We ran DD-RSH-CAM on FrKAu₄P₂ (I4̄m2, No. 119) and found that its calculated largest E_g near the Fermi energy is 1.844 eV and its calculated highest occupied to lowest unoccupied eigenvalue gap is 1.844 eV.
We ran HSE on As substituting for Si (site 2 of 11) in ordered Sn₀.₀₆₂₅Si₀.₉₃₇₅ (Pmm2, No. 25) (1 in 30) and found that its calculated largest E_g near the Fermi energy is 0.538 eV and its calculated highest occupied to lowest unoccupied eigenvalue gap is 0.000 eV.
We ran LDA on MnHgC₄N₄Se₄ (P1, No. 1) and found that its calculated largest E_g near the Fermi energy is 1.776 eV and its calculated highest occupied to lowest unoccupied eigenvalue gap is 1.776 eV.
When CaGe₂O₅ (Pbam, No. 55) is calculated with HLE16, the calculated largest E_g near the Fermi energy is 3.651 eV and the calculated highest occupied to lowest unoccupied eigenvalue gap is 3.651 eV.
We ran HISS on ordered GaAs₀.₈₇₅Sb₀.₁₂₅ (Pm, No. 6) and found that its calculated largest E_g near the Fermi energy is 1.217 eV and its calculated highest occupied to lowest unoccupied eigenvalue gap is 1.217 eV.
We ran r²SCAN on Cd3Hg2ZnSbSe5 (Cm) (far pair) and found that its calculated largest E_g near the Fermi energy is 0.239 eV and its calculated highest occupied to lowest unoccupied eigenvalue gap is 0.000 eV.
We ran GGA-PBEsol on Cl substituting for O (next to 1 Ge) in CaTiGeO₅ (C2/c, No. 15) (1 in 20) and found that its calculated largest E_g near the Fermi energy is 2.760 eV and its calculated highest occupied to lowest unoccupied eigenvalue gap is 0.000 eV.
We ran DD-PBE0 on Ag substituting for Ge in Zr₃GeO₈ (I4̄2m, No. 121) (1 in 4) (remark: doubtful) and found that its calculated largest E_g near the Fermi energy is 2.589 eV.